DFT results

With r2SCAN meta-GGA, we obtain for cleavage fracture on a (101̄0) plane decorated with In_Al substitutional defects in aluminum nitride [P6₃mc, hexagonal] (B4 structure, planar density of indium atoms 1.62/nm², equivalent to 1 in 4 primitive cells of the plane, zero net cell charge, atomic layers 1.79 Å apart at the cleavage plane, each half ending in Al and N) (remark: on a k-mesh that may miss the band edges) a theoretical band gap of the widely separated, unrelaxed cleaved halves of 1.45 eV.
Calculations on an In atom (with a share of the trapped electrons; neighbours O at 2.16, 2.21 and 2.26 Å; nearest metal Zn at 2.74 Å; 2.02 Å from the defect) at an O vacancy (charge 0; the missing O was bonded to 3 In and 1 Zn; nearest metals Zn at 1.8 Å, In at 2.0 Å, In at 2.5 Å, In at 2.7 Å and Zn at 2.8 Å) in amorphous In-Zn-O with In:Zn = 1:1 with LAK ΔSCF on r2SCAN geometries (remark: not checked against measurements; a learned potential made the glass) yield an In 3d core-level binding energy shift relative to the In average in the defect-free film of -0.33 eV.
Calculations on the reaction O-H* + MoO2Cl2 → O-MoO2Cl* + HCl at a full inhibitor layer of aniline (bound by aniline + OH* → C6H6N* + H2O; 3.4 per nm²) on OH-terminated amorphous SiO₂ (4.1 OH nm⁻²) (in-plane cell area 1.45 nm², pressure of the gas 10 Pa) with transition-state theory on HSE06-D3(BJ)//r2SCAN+rVV10 (remark: not checked against measurements; one patch of a glass that a learned potential made; the slab has a lower form; with estimated vibrations) yield a log10(r_net / s⁻¹) per site at 250 °C, competing reactions neglected of -12.1, a log10(r_net / s⁻¹) per site at 400 °C, competing reactions neglected of -9.4 and a log10(r_net / s⁻¹) per site at 550 °C, competing reactions neglected of -7.7.
With r2SCAN meta-GGA, we obtain for a Zn atom (bonded to 5 O; to 4 O without the defect; 3.38 Å from the defect) at interstitial H (charge -1; as H on metal; nearest metals Ga at 1.7 Å, In at 2.1 Å, In at 2.4 Å, Zn at 2.8 Å and In at 3.0 Å) in amorphous InGaZnO_x (In/Ga/Zn molar ratio 1/2/1) (remark: not checked against measurements; a learned potential made the glass; usually not the lowest form at this charge; includes a lasting rearrangement of the glass; without the cell's charged background, about 0.2 eV higher per unit of positive charge; with the core hole its sign may differ) an initial-state contribution to the Zn 1s binding energy shift from the average over Zn atoms in the defect-free film of -0.31 eV and a defect-induced initial-state shift in the Zn 1s binding energy of the same atom of -0.23 eV.
Calculations on an O atom (bonded to 3 In and 1 Ga; to 2 In and 1 Ga without the defect; 3.18 Å from the defect) at an O vacancy holding one H (charge +1; as H on metal; the missing O was bonded to 3 In; nearest metals In at 2.1 Å, In at 2.3 Å, In at 2.4 Å, In at 2.9 Å and Zn at 3.2 Å) in amorphous InGaZnO_x (In/Ga/Zn molar ratio 10/1/1) with HSE06 on r2SCAN geometries (remark: such values missed their lab check; a learned potential made the glass; the sign means little, as η is near 1) yield an electric quadrupole coupling constant C_Q of the O-17 nucleus of -4.43 MHz.
With rev-vdW-DF2, we obtain for In_6/ML-MoS₂ (ML = monolayer) (not reacted with the substrate) (remark: the same calculation in r2SCAN+rVV10 missed its lab check; a larger cell may hold a lower, longer shape) an energy of the heaped or upright form less the flat-lying form of 0.02 eV.
With DFT (PBEsol), we obtain for TiO₂ (anatase, 8 f.u.) with Ca on 1 of the Ti sites and 2 H in interstitial positions (most stable configuration found, fully relaxed cell, P1 symmetry, ideal anatase axes with a ≤ b) (remark: not checked against measurements; the cell is polar, so this may be a frozen ferroelectric's response; includes local shifts around the defects) an ionic polarisation using formal charges of 7.6 μC/cm2.
With DFT (PBEsol), we obtain for Ba-substituted perovskite SrTiO₃ (3 Ba on Sr sites per 8 formula units) (a single stress-free quasirandom cell with Cm symmetry, pseudocubic lattice constants a ≤ b ≤ c) (remark: the same calculation in PBEsol on the r2SCAN+rVV10 structure missed its lab check) an ion-clamped dielectric constant in the a direction of 6.18, an optical dielectric constant along the b axis of 6.12 and an ε∞ along c of 6.12.
Calculations on Pd₅B₂ [C2/c, monoclinic] (r²SCAN geometry, b < c < a setting) with DFT (PBEsol) yield a resistivity-mean free path product ρλ in the constant-λ approximation (from the orientationally averaged conductivity) of 15.2 ×10⁻¹⁶ Ω m².
Calculations on a Ga atom (neighbours O at 1.84, 1.85, 1.85 and 1.90 Å; nearest metal Ga at 3.03 Å; 4.43 Å from the defect) at an O vacancy (charge +1; the missing O was bonded to 3 Ga; nearest metals Ga at 1.5 Å, Ga at 2.0 Å, Ga at 2.9 Å, Zn at 3.4 Å and Ga at 3.5 Å) in amorphous Ga-Zn oxide (Ga:Zn = 2:1) with r2SCAN meta-GGA (remark: not checked against measurements; a learned potential made the glass; this method's Ga and In couplings were 30 to 70% too small in two measured radicals; the isotropic part lacks core polarization; this form is never the stable one in HSE06) yield an isotropic hyperfine parameter for ⁶⁹Ga of 46.8 MHz, a principal value of A(⁶⁹Ga) with the smallest magnitude of 43.2 MHz, a ⁶⁹Ga hyperfine principal value (intermediate in magnitude) of 43.8 MHz and a ⁶⁹Ga hyperfine coupling Azz (largest-magnitude principal value) of 53.2 MHz.
Calculations on interstitial oxygen in amorphous indium gallium zinc oxide (In:Ga:Zn = 1:3:6) (at a site where it rests at charge 0 as a peroxide ion, with O bonded to Ga at 1.92 Å, Zn at 2.02 Å, and O bonded to Zn at 2.05 Å, Zn at 2.06 Å, In at 2.65 Å) with HSE06 hybrid DFT (remark: a learned potential made the glass; not checked against measurements, and a related check on crystals missed; a single hole may be bound too weakly; one site in one model) yield a trap depth Ec − Et (0/-) of 0.72 eV, a trap depth Ec − Et (-/2-) of 1.55 eV, a trap level Et − Ev (0/-) of 1.81 eV and a trap level Et − Ev (-/2-) of 0.98 eV.
With r2SCAN+rVV10//rev-vdW-DF2, we obtain for CH₂C(O)CHCHCHC* on Rh(211) (remark: the same calculation in rev-vdW-DF2 missed its lab check; the slab's lower magnetic state isn't used) a ΔEf (vs. CH₄(g), H₂O(g), H₂(g)) of 5.57 eV.
Calculations on gaseous TaF4(OtBu) (name: (tert-butoxo)tetrafluorotantalum) with r2SCAN-D4//ωB97X-D3(BJ) (remark: not checked against measurements) yield a vertical ionization potential of 11.03 eV, a first adiabatic ionization energy (cation relaxes to a rearranged structure) of 9.31 eV, an EA_ad of 0.57 eV and an anion vertical detachment energy of 1.76 eV.
Calculations on Ca₃Ir₄Ge₄ [I4̄3m, cubic] (DFT-r2SCAN optimised crystal structure) with r2SCAN + SOC + Boltzmann transport with a constant relaxation time (remark: the same calculation in r2SCAN missed its lab check on Hall coefficients for a constant mean free path) yield an ordinary low-field Hall coefficient RH at 295 K (negative for electrons) of -14.8 ×10⁻¹⁰ m³/C.
Calculations on an O vacancy with added N near the interface of amorphous SiO2 on amorphous InGaZnO4 (model 2) (1.3 Å into the amorphous InGaZnO4 from interface 2) with HSE06 hybrid DFT (remark: one site in one model; a metastable level; the glass itself may hold the carrier; includes a wider rearrangement of the stack; this method missed its lab check) yield a defect level (+2/+1) above EV of a-InGaZnO₄ of 2.29 eV, a defect level (+1/0) above EV of a-InGaZnO₄ of 2.28 eV and a defect level (0/-1) above EV of a-InGaZnO₄ of 1.78 eV.
Calculations on the reaction N-H* + HfCp(OMe)3 → N-Hf(C5H5)(OMe)2* + MeOH (HfCp(OMe)3 = (cyclopentadienyl)trimethoxohafnium) at a full inhibitor layer of acetylacetone (enol) (bound by Hacac + NH2* → C5H7O2* + NH3; 3.4 per nm²) on NH₂/NH-terminated amorphous Si₃N₄ (4.3 NH₂/nm², 4.3 NH/nm²) (cell footprint 1.16 nm²) with HSE06-D3(BJ)//r2SCAN+rVV10 (remark: not checked against measurements; from a constrained structure, not a true saddle; its edge-sharing tetrahedra may be unusually reactive; one patch of a glass that a learned potential made; the slab has a lower form) yield a transition-state energy relative to the separated reactants of 3.89 eV, an activation barrier from the adsorbed state of 4.77 eV and an increase in TS energy caused by the inhibitor, relative to the uninhibited surface, each at its best site of 4.53 eV.